r2SCAN ΔSCF on r2SCAN+rVV10 geometries predicts that a C atom (in CHO; bonded to H and O, and to O of the surface) of reacted HCHO (split into CHO (on Ir and O) and H (on Ir)) on p(2×2)-O/Ir(111) (0.25 ML, fcc hollow) (areal coverage of 0.98 per square nanometer) (remark: other products may be lower) has a C 1s binding energy (referenced to the Fermi level, calibrated to one measured line) of 286.99 eV.

HSE06 on r2SCAN geometries gives an O atom (bonded to 2 In and 2 Zn; 2.65 Å from the defect) at interstitial H (charge -1; as H on metal; nearest metals Zn at 1.7 Å, Zn at 1.7 Å, Ga at 2.5 Å, Zn at 3.0 Å and Ga at 3.2 Å) in amorphous oxide with a metal composition of In:Ga:Zn = 1:1:2 (remark: such values missed their lab check; a learned potential made the glass; usually not the lowest form at this charge; the sign means little, as η is near 1) a C_Q (e²qQ/h) of ¹⁷O of 2.28 MHz.

BEEF-vdW on rev-vdW-DF2 geometries gives an ordered monolayer of the alkyne C20H38 (R-C≡CH → RCC* + ½ H2, R = octadecyl) on clean molybdenum (110) surface (coverage 4.09 molecules nm⁻², 2 per surface cell) (remark: not checked against measurements) a SAM formation energy per molecule vs the unfunctionalized surface and gas-phase precursor (negative if exothermic) of -4.20 eV and a bare-surface work function Φ0 of 4.80 eV.

GGA-PBEsol predicts that a 6-atom Cu cluster on hydroxylated monoclinic HfO2(-111), with 2.3 terminal OH and 2.3 bridging OH per nm² (no chemical reaction with the support) (remark: the same calculation in r2SCAN+rVV10 missed its lab check) has an energy of the heaped or upright form less the flat-lying form of -0.07 eV.

LAK predicts that LuNi2Al3 in P6/mmm (r2SCAN structure) has a ρλ along the a axis at constant λ of 18.1 ×10⁻¹⁶ Ω m², a ρ₀λ product along c (constant mean free path approximation) of 13.3 ×10⁻¹⁶ Ω m² and a resistivity × mean free path (constant MFP, based on direction-averaged conductivity) of 16.1 ×10⁻¹⁶ Ω m².

PBEsol at r2SCAN's lattice gives C on Al's site next to Si on Al's site in alpha-Al2O3 in R-3c (charge +2, C3 symmetry, local vibrational mode: the 2nd highest of 2, mostly of atoms other than the defect's C and Si) (remark: its lab check passed, but had no case like this) an ω_harm (80-site cell, 1 k-point) of 1029 1/cm.

r2SCAN on HSE06 geometries gives carbon in an interstitial position in quartz (O2Si) in P3221 (charge -1, spin 1/2, about C1 symmetry, nucleus: Si with 3 O at 1.62 to 1.63 Å and 1 C at 1.81 Å, 1.81 Å from the atom with the most spin, mean of 2 alike) (remark: the isotropic part lacks core polarization) a ²⁹Si isotropic hyperfine coupling constant of 44.9 MHz and a ²⁹Si dipolar hyperfine coupling T (A∥ = a_iso + 2T) of -3.12 MHz.

r2SCAN+rVV10//rev-vdW-DF2 gives CH3CH2CH2CH3* → CH3CH2CH2CH2* + H* on the Si-terminated (10-11) surface of hexagonal MoSi2 (remark: the same calculation in rev-vdW-DF2 missed its lab check) an ETS − EIS, with the adsorbed reactant as initial state of 1.47 eV and a transition-state energy relative to the gas-phase reactant of 1.08 eV.

r2SCAN molecular dynamics gives a recoiling Si atom in SiC in P63mc (4H polytype, on one of the polytype's inequivalent sites, bonded to 4 C, 192-atom cell at 0 K, kicked about 3° off [10-10], 17° from pointing at a bonded neighbour, on a line that passes 0.5 Å from the C atom 1.8 Å ahead, one trajectory after a recoil of 24.8 eV) an E_kin of the PKA at 3.45 fs of 21.04 eV, an E_kin of the PKA at 5.19 fs of 15.61 eV, an E_kin of the PKA at 8.02 fs of 7.22 eV, an E_kin of the PKA at 10.78 fs of 4.16 eV, an E_kin of the PKA at 16.79 fs of 1.99 eV and an E_kin of the PKA at 24.45 fs of 0.83 eV.

r2SCAN+rVV10 predicts that the reaction Mo(NtBu)2(NMe2)2 → Mo(NtBu)2(NMe2)* + NMe2* (Mo(NtBu)2(NMe2)2 = bis(tert-butylimido)bis(dimethylamido)molybdenum) on amorphous TiO2 with 4.1 OH/nm² (1.46 nm² supercell) (remark: not checked against measurements; one patch of a glass that a learned potential made) has a reaction energy from the separated reactants to the adsorbed products of -1.54 eV.

optB88-vdW//rev-vdW-DF2 predicts that the O-transfer step from adsorbed HCHO to the Pt(111) surface, HCHO* → CH2* + O* (remark: the same calculation in rev-vdW-DF2 missed its lab check) has an ETS − EIS, with the adsorbed reactant as initial state of 1.49 eV and a transition-state energy relative to the gas-phase reactant of 0.82 eV.

HISS gives O-site vacancy in amorphous quaternary In–Ga–Zn–O, In:Ga:Zn = 2:1:1 (N = 171 atoms, sample 3, EF − E_CBM = 0, with respect to ½O2) (remark: a learned potential made the glass; not checked against measurements; the highest saddle's energy is only estimated) a sum of the lowest formation energy and the long-range migration barrier, charge +2 of 4.11 eV.

RPBE gives the L12 Al3Sc Σ5 (210)[001] symmetric tilt boundary with Ni replacing Sc (0.89 solutes per nm² of boundary) (remark: not checked against measurements) a segregation energy at the most favourable site relative to the corresponding bulk Al3Sc site, negative if bound of -1.01 eV.

r²SCAN predicts that an In atom (bonded to 6 O; 2.44 Å from the defect) at interstitial H (charge +1; as a hydroxyl; nearest metals In at 2.4 Å, Zn at 2.5 Å, Zn at 2.6 Å, In at 2.6 Å and Ga at 2.7 Å) in non-crystalline InGaZnO4 (remark: not checked against measurements; a learned potential made the glass; without the cell's charged background, about 0.2 eV higher per unit of positive charge; with the core hole its sign may differ) has an In 1s BE shift (initial state only) vs. mean In BE of the defect-free film of -0.07 eV and a ΔEB(In 1s, initial state) with respect to the same site in the defect-free cell of 0.23 eV.

r2SCAN ΔSCF on r2SCAN+rVV10 geometries gives a C atom (bonded to 3 H and N; one of 8 alike) of intact adsorbed Hf(NMe2)4 on Ru(0001), with a full layer of H in fcc hollows (coverage 0.99 per nm²) (remark: its lab check passed, but had no case like this; partly dissociated, with a bond stretched by over 18%; a bond of the surface opens) a C 1s binding energy (referenced to the Fermi level, calibrated to one measured line) of 285.28 eV.

r2SCAN + Boltzmann transport with a constant relaxation time predicts that B4HfIr3 in P63/m (r2SCAN-relaxed structure) (remark: this method missed its lab check on Hall coefficients for a constant mean free path; so anisotropic that a polycrystal's value can lie far from the mean) has an ordinary RH at 295 K (H ∥ a, low-field limit, negative if electron-like) of -5.48 ×10⁻¹⁰ m³/C, a weak-field ordinary Hall constant at 295 K for a c-axis field (positive if hole-like) of 0.812 ×10⁻¹⁰ m³/C and an orientationally averaged weak-field ordinary Hall coefficient at 295 K of -3.38 ×10⁻¹⁰ m³/C.

ωB97M-V/SMD//B3LYP-D4 predicts that the aqueous cleavage of the Ge-H bond of GeH(GeH3)2-H (a cluster model of germanium) by OH⁻ with N(CH3)4⁺ (reactants plus 3 explicit H2O, preformed etchant complex conc. 1 M, direct non-adduct route) (remark: this method missed its lab check) has a ΔE_elec of the reactant complex vs. separated reactants of -31.8 kJ mol⁻¹, a relative electronic energy of the bond-cleaved intermediate with a new group on the central atom (separated reactants as zero) of 51.0 kJ mol⁻¹, a ΔE(TS2, H transfer) relative to separated reactants of 62.2 kJ mol⁻¹ and an electronic energy of the exit-channel complex relative to the separated-reactant asymptote of -17.4 kJ mol⁻¹.

rev-vdW-DF2 gives single Zr atom on freestanding 1H-NbS2 monolayer with an S divacancy formed by removing the top and bottom S atoms of one column (remark: the same calculation in r2SCAN+rVV10 missed its lab check) an ETS (through-sheet penetration, free atom = 0) of -5.68 eV, an energy change on moving one Zr atom from the bulk to the transition state for crossing the sheet of 0.67 eV and an energy at the top of the pass-through path measured from the adatom state on the pristine monolayer of 2.34 eV.

rev-vdW-DF2 gives atomic Cl adsorbed on Ni/Si-terminated NiSi(111) precovered with 6.9 Cl per nm² (surface cell area 1.16 nm²) (remark: the layer rearranges into a higher form than its reference, and a lower one may exist) a minimum bond length from adsorbed-species chlorine to surface silicon of 2.07 Å.

r2SCAN+rVV10 with PBEsol's Born charges and ε∞ gives (Sc + Ta)-doped rutile TiO2 (8-f.u. cell, Ti sites substituted with 2 Sc and 2 Ta) (lowest arrangement found, stress-free, space group Imma, the ideal rutile cell's axes a ≤ b, single domain at 0 K and fixed strain) (remark: this method missed its lab check; a very soft mode makes the permittivity uncertain along one axis; functionals disagree on whether it's polar; undoped rutile TiO2 comes out much too soft) a ⟨εs⟩ of 480, an εa(0) of 51.3, a total (electronic + ionic) dielectric constant along b of 51.3 and a static permittivity parallel to the c axis of 1340.

scalar-relativistic Hartree-Fock predicts that a pair of neutral Fe and Te atoms in vacuum (lowest-energy state found, with respect to the isolated atoms) (remark: not checked against measurements) has an interatomic potential at 0.7 Å of 654.4 eV, an interatomic potential at 0.8 Å of 408.2 eV, an interatomic potential at 0.9 Å of 262.9 eV, an interatomic potential at 1 Å of 171.0 eV, an interatomic potential at 1.1 Å of 112.1 eV and an interatomic potential at 1.2 Å of 73.74 eV.

rev-vdW-DF2 gives NH3(ads) on Rh(111) with an initial acetylacetonate coverage of 1.9 per nm² (1.57 nm² cell, acac: acetylacetonate) a net adsorbate charge (Bader partitioning of the electron density) of 0.20 e, an adsorption-induced work function change of -0.27 eV and a maximum harmonic vibrational wavenumber of the adsorbate of 3445 1/cm.

r2SCAN + Landauer transport predicts that the asymmetric 43.2° grain boundary (5 -8 4)/(-10 -2 1) (Σ35) in CsCl-type RhAl (remark: this method missed its lab check on pure metals' clean boundaries) has an AR of 3.31 fΩ m², an electron reflection coefficient R (mean), (5 -8 4) side incidence of 57.8 %, an electron reflection coefficient R (mean), (-10 -2 1) side incidence of 61.1 % and a conductance per area from the Landauer formula of 0.1796 ×10¹⁵ S/m².

transition-state theory on optB88-vdW//r2SCAN+rVV10 gives bis(ethylcyclopentadienyl)ruthenium adsorbed on a full inhibitor layer of ethanol (bound by EtOH + OH* → C2H5O* + H2O; 4.5 per nm²) on hydroxylated m-ZrO2(-111) surface (4.5 bridging OH/nm²) (1.33 nm² supercell) (remark: not checked against measurements; with estimated vibrations) an Arrhenius Ea for molecular desorption at 250 °C of 0.77 eV, a log10 of the rate coefficient for molecular desorption in s⁻¹ at 150 °C of 9.0, a log10 of the rate coefficient for molecular desorption in s⁻¹ at 250 °C of 10.8 and a log10 of the rate coefficient for molecular desorption in s⁻¹ at 350 °C of 12.0.